First-principles data

a-HfO2 (6.7 OH/nm²), inhibitor layer of 1-octanethiol (bound by OctSH + OH* → C8H17S* + H2O), 1.19 nm² cell
functional: rev-vdW-DF2//r2SCAN+rVV10
remark: r2SCAN+rVV10 missed its lab check on layers' densities and losses; one patch of a glass that a learned potential made
differential reaction energy per molecule between coverages of 0 and 0.8 nm⁻²: -0.44 eV